Calculated properties

InF3(01-12) surface, reaction In* + 3 F* + HCl(g) → In vacancy + InF2Cl(g) + HF(g) at a top In atom (originally bonded to 6 F), 1.17 nm² cell by ωB97M-V//r²SCAN+rVV10 (remark: r2SCAN+rVV10 missed its lab check on which materials etch) -> overall reaction energy per removed atom 4.22 eV
reaction in which aqueous H2O2 retains its O–O bond while splitting the Zr–N bond of a ZrF3-NHZr(OH)3 cluster mimicking an oxidized zirconium nitride surface, 3 further explicit waters, etchant at 1 mol/L, a path on which the metal first binds the new group by r²SCAN-D4/SMD//B3LYP-D4 (remark: this method missed its lab check; the change with temperature is unreliable; the metal has fewer neighbors than in many solids, so may react far more easily than its film; the metal may hold too few waters; ωB97M-V's barriers on metals are below measured ones; forms with a further bridge, which can be much lower, were left out) -> common logarithm of the transition-state theory (TST) rate per bond per second in 1 molar etchant at 80 °C 6.1
S occupying W sites at the coincidence-lattice interface of tetragonal WSi2(110) against Ta-terminated TaN(0001) (WC structure), one solute atom per 0.71 nm², matched at 4:9 surface cells, rotated by 0.2°, TaN strained by 3.1% and 2.3% by r2SCAN (remark: not checked against measurements; an idealized interface, with no sites tried inside the TaN; the solute relaxes over 1 Å off that site) -> lowest segregation energy, referenced to a substitutional site in bulk WSi2 (negative values favour segregation) -3.45 eV
one Pt atom on free-standing pristine graphene, at 4% biaxial tension, where it lands, in a periodic sheet of 72 atoms by r²SCAN+rVV10 -> work function of the face carrying the atom 4.40 eV
unsupported (110) nanosheet comprising 6 cationic layers of t-ZrO2 (P42/nmc), indexed on a 3.6 × 3.6 × 5.2 Å cell, 1×2 cell, bare, held to its symmetry by r²SCAN+rVV10 (remark: not checked against measurements; keeps its phase only while its symmetry is held; the k-mesh can miss a band edge) -> electron affinity from the bulk CBM, averaged over both surfaces 3.82 eV
bare tungsten(110), reaction MoCl5 → MoCl4* + Cl* at a full inhibitor layer of bis(dimethylamino)dimethylsilane (bound by SiMe2(NMe2)2 → SiC4H12N* + C2H6N*; 1.3 per nm²), 1.48 nm² cell by optB88-vdW//r²SCAN+rVV10 (remark: not checked against measurements; the inhibitors move aside, over an unknown barrier) -> ΔEr for forming the adsorbed products from the non-interacting reactants -3.45 eV
TS1 (aqueous Si–N cleavage by HF2⁻, Si(NH2)3-N(CH3)2 cluster model of SiCN), 3 further explicit waters, etchant at 1 mol/L, associative path; at this point: Si-F forms by ωB97M-V/SMD//B3LYP-D4 -> Wiberg index of the scissile Si–N bond to the leaving group 0.48, IAO-derived charge of the silicon center 1.73 e, leaving N atom charge (IAO) -0.49 e, Wiberg bond order (WBO) of the forming silicon–fluorine bond 0.18
wurtzite Al0.75Sc0.25N doped with Si (6.25% of cation sites), charge-compensated by cation vacancies (2.08% of cation sites), (0001) film at +2% biaxial strain, one quasi-random Al32Sc12Si3N48 cell by r²SCAN+rVV10 -> effective coordination number of Al 3.9, mean bond length at Al sites 1.912 Å, effective coordination number of Sc 4.1, mean bond length at Sc sites 2.098 Å, effective coordination number of Si 3.8, mean bond length at Si sites 1.781 Å